Mg6Rh2Pt [P-3m1], Zn atom occupying a Pt lattice site, 1 in 4 | r2SCAN | lattice parameter a 4.525 angstrom | lattice parameter c 8.497 angstrom | mean dopant–neighbour distance over the 8 closest atoms 2.738 angstrom | ΔV/V (per-atom volumes) 0.525 %
MoAl5 [R-3c], Bi atom occupying a Mo lattice site, 1 in 8 | PBEsol | density of states within about 0.4 eV of the Fermi energy 0.362 states/eV per atom
RbTlAu2I4(010) [I222], 8.5 Å film | r2SCAN | E_surf 0.09 J/m²
Hf2GaC(11-20) [R-3m], 9.8 Å film | vdW-DF2 (remark: doubtful: it includes the strain energy of another functional's geometry) | E_surf 2.01 J/m²
LaIrPtSi2(100) [P4/nmm], 8.4 Å film | vdW-DF-cx (remark: doubtful: it includes the strain energy of another functional's geometry) | E_surf 1.91 J/m²
LaYBi [P4/nmm], (100) surface, 4.6 Å film | PBEsol | E_surf 0.96 J/m²
MoO3 [Pnna], neutral vacancy on the O sublattice (next to 1 Mo), 32-atom cell, O-rich | r2SCAN (remark: doubtful: it includes the strain energy of another functional's geometry) | formation energy 3.71 eV
Sc2RuZn2 [I4/mmm] | PET-MAD-S 1.6 (machine-learned potential) (remark: doubtful: it relaxed to a cell whose proportions differ from the given one's by over 8%) | mean atomic volume 16.7 Å3/atom